Calculated properties

Calculations on Al2Ga5Mg4 (#10) with DFT (r2SCAN) yield a reflectivity at 450 nm of 78 %, a reflectivity at 550 nm of 85 %, a reflectivity at 633 nm of 87 % and a reflectivity at 650 nm of 87 %.

Calculations on CoRh5Ta2 (#55) with DFT (r2SCAN) yield a heat of formation of -0.56 eV/atom.

Calculations on xanthoconite (silver orthothioarsenite) with r²SCAN with spin–orbit coupling yield a SOC-corrected r2SCAN band gap of 1.98 eV. In the lab, Ag3AsS3 (R3c) shows a band gap of 2.0 eV (approximate).

With r²SCAN+U+rVV10, we obtain for Br5NiTl2 (#107) a magnitude of the Ni spin magnetic moment with spin-orbit coupling of 1.30 Bohr magnetons and a total spin magnetic moment with spin-orbit coupling of 1.01 μB per formula unit.